Simulation summary

Compound	Space group	Case	Method	Result
barium hexafluorosilicate	R3̄m, #166	-	r²SCAN+rVV10	net magnetization 0.00 μB/atom
Pr₃NiCl₃	I4₁32, #214	neutral Cl vacancy, μ_Cl at the Cl-rich limit	r²SCAN+rVV10	formation enthalpy 4.48 eV
Zr₅MoN₆	C2/m, #12	-	r²SCAN	ΔE_f -1.66 eV atom⁻¹
ZrWMo(011) surface	Imma, #74	-	r²SCAN	electron work function 3.03 eV
Mg₄In₃Al₅S₁₆	P1̄, #2	-	r²SCAN+rVV10	V/N 20.4 Å3/atom
CuBe₂GaTe₄	Pc, #7	H interstitial	the study of a defect (r²SCAN, against HSE06's band edges)	ΔH_f of the defect at E_F = E_VBM + E_g/2 in its most favorable growth limit 1.85 eV
B1 zinc oxide	-	substitutional N impurity at the O site	r²SCAN, against HSE06's band edges	depth ΔE of the deepest defect level from the closer of E_c and E_v 1.35 eV; acceptor level above the VBM 1.38 eV; classical barrier for nonradiative carrier capture 0.47 eV; E_peak of the acceptor emission 0.93 eV
W₃Ir₂ZnC(100) surface	Fd3̄m, #227	-	PBEsol	electron work function 4.38 eV
RbYSe₂	R3̄m, #166	-	HSE06	calculated VBM–CBM gap 2.82 eV
Mn(AsF6)2	R-3	-	r²SCAN+U+rVV10	density 3.89 g/cm³; energy relative to the most stable decomposition products -54 meV atom⁻¹
Rb₃LiHf₁₁Te₂₄	P1̄, #2	-	r²SCAN+rVV10	bulk elastic modulus 26 GPa
Bi₂Sb₄O₁₃	C2/c, #15	-	r²SCAN	density 7.73 g/cm³; energy relative to the most stable decomposition products 40 meV atom⁻¹; cohesive energy 4.16 eV atom⁻¹